DFT results

La2NiP2 in I4/mmm | HSE | lowest q = 0 optical phonon frequency ν_opt (minus sign if imaginary): 65.21 1/cm
rhombohedral SrPbSSe in R3m, #160, with the lattice vectors of BaPbSSe | HSE | calculated bandgap energy: 2.30 eV
orthorhombic CuGaSTe in I2₁2₁2₁, #24 | r²SCAN+D3(BJ)-ATM | formation energy: -0.48 eV/atom
tetragonal Hf₂Ni in I4/mcm, #140 | HSE12s | calculated bandgap energy: 0.00 eV [experiment: band gap = 0 eV (C16, a metal, no gap)]
TaAg2 in Cmcm | r²SCAN | average volume per atom: 17.2 Å3/atom
rhombohedral CuScSi₂O₆ in R32, #155 | r²SCAN (remark: without LO-TO splitting) | highest phonon wavenumber at q = 0 (without LO–TO splitting): 869 1/cm
rhombohedral Al₇P₂As₃Bi₂ in R3m, #160 | SCAN (remark: doubtful: the gap is so narrow that the bands may be crossed or inverted) | calculated bandgap energy: 0.07 eV
monoclinic Hf₂ScCu₃Al₆ in C2/m, #12 | GGA-PBEsol | incompressibility: 115 GPa
tetragonal SrCu₂In₂ in I4/mmm, #139 | GGA-PBEsol | density ρ: 6.884 g/cm3 | mean NN distance: 2.718 Å | lattice parameter along the a axis: 4.383 Å | c-axis lattice parameter: 11.16 Å | avg. NN distance at the Cu site (5 neighbors): 2.645 Å
tetragonal magnesium indium sulfide in I4̄, #82 | HSE | calculated bandgap energy: 3.03 eV
tetragonal Mo₂IrSi₃ in P4/mmm, #123 | MACE-MPA-0 (machine-learned potential) | formation energy: -0.24 eV/atom
V2Re in P-3m1 | HISS+SOC | calculated bandgap energy: 0.00 eV
InGaSSe in P63mc, +2.25% shear strain between [1-100] and [0001] | rVV10 | lowest q = 0 optical phonon frequency ν_opt (minus sign if imaginary): 16.52 1/cm
cubic TiNbVW in F4̄3m, #216, -0.75% (001) biaxial strain | vdW-DF3-opt2 | average volume per atom: 15.6 Å3/atom
monoclinic Co₂Fe₃ in C2/m, #12, +2.4% (001) biaxial strain | N12 | average volume per atom: 11.3 Å3/atom
trigonal Sn₂PtSe₆ in P3̄1m, #162 | GGA-PBEsol (remark: doubtful: it includes the strain energy of another functional's geometry) | formation energy: -0.39 eV/atom